Computed values

According to B2GP-PLYP-D3(BJ)//ωB97X-D3(BJ), dissociative electron attachment to gas-phase CHF2CHF producing CHF2⁻ and CHF (parent molecule: 1,2,2-trifluoroethyl radical) (remark: not checked against measurements) has an Eth (thermochemical, 0 K) of 3.19 eV.
At the ωB97M-V//ωB97X-D3(BJ) level, the dissociative (e,2e) reaction of gas-phase CH2(SiH3)2 leading to atomic H and rearranged SiH3CHSiH3⁺ (parent molecule: 1,3-disilapropane) (remark: not checked against measurements) shows an Eth (thermochemical, 0 K) of 10.44 eV.
At the PBE0-D3(BJ)//ωB97X-D3(BJ) level, the gas-phase dissociative electron attachment e⁻ + SiHMe(OEt)2 → SiHMe(OEt) + OEt⁻ (remark: not checked against measurements) shows an Eth (thermochemical, 0 K) of 3.31 eV.
According to B2GP-PLYP-D3(BJ)//ωB97X-D3(BJ), the gas-phase dissociative ionization e⁻ + BBr2I → BBrI⁺ + Br + 2 e⁻ (remark: not checked against measurements) has an Eth (thermochemical, 0 K) of 11.03 eV.
At the ωB97M-V//ωB97X-D3(BJ) level, the gas-phase ion-pair formation e⁻ + SiMe3(NC4H8) → SiMe2(NC4H8)⁺ + CH3⁻ + e⁻ (ligand: pyrrolidino) (remark: not checked against measurements) shows an Eth (thermochemical, 0 K) of 9.07 eV.
According to CCSD(T)//ωB97X-D3(BJ), the gas-phase dissociative ionization e⁻ + InMe(OH)2 → InMe(OH)⁺ + OH + 2 e⁻ (remark: not checked against measurements) has an Eth (thermochemical, 0 K) of 10.50 eV.
According to ωB97M-V//ωB97X-D3(BJ), the gas-phase dissociative ionization e⁻ + TaMeCl → TaCl + CH3⁺ + 2 e⁻ (remark: not checked against measurements; includes a large, rough spin-orbit shift; a ground state's spin is unsure) has an Eth (thermochemical, 0 K) of 12.61 eV.
At the r²SCAN-D4//ωB97X-D3(BJ) level, the gas-phase dissociative ionization e⁻ + InEt2Cl → InEt2 + Cl⁺ + 2 e⁻ (remark: not checked against measurements) shows an Eth (thermochemical, 0 K) of 17.34 eV.
According to B2GP-PLYP-D3(BJ)//ωB97X-D3(BJ), the OH⁻ + CH3CO fragmentation channel in DEA to gaseous AcOH (parent molecule: acetic acid) (remark: not checked against measurements) has an Eth (thermochemical, 0 K) of 2.82 eV.
According to CCSD(T)//ωB97X-D3(BJ), the Al(OAc)⁺ + OAc + 2e⁻ channel in electron ionization of gas-phase Al(OAc)2 (remark: not checked against measurements) has an Eth (thermochemical, 0 K) of 11.87 eV.
At the B2GP-PLYP-D3(BJ)//ωB97X-D3(BJ) level, electron-impact cracking of AlCl2(OSiH3) gas to AlCl(OSiH3)⁺ + Cl + 2e⁻ (remark: not checked against measurements) shows an Eth (thermochemical, 0 K) of 12.36 eV.
At the PBE0-D3(BJ)//ωB97X-D3(BJ) level, the gas-phase dissociative electron attachment e⁻ + Me-amd → CH3NCCH3⁻ + NMe (parent molecule: the neutral radical of the N,N'-dimethylacetamidinato ligand) (remark: not checked against measurements) shows an Eth (thermochemical, 0 K) of 3.00 eV.